Calculated properties

Q: What does r2SCAN fit to orders, Monte Carlo give for Mg2PdF6 (P-31m) (transition: Néel)?
A: The Néel temperature from energy mapping is 19 K.

Q: What does r2SCAN+U fit to orders, Monte Carlo give for Fe2VO5 (C2/c) (transition: Néel)?
A: The Néel temperature from energy mapping is 263 K.

Q: What does r2SCAN+U fit to orders, Monte Carlo give for LiFe(O2)2 (P42/n) (transition: Néel)?
A: The Néel temperature from energy mapping is 232 K.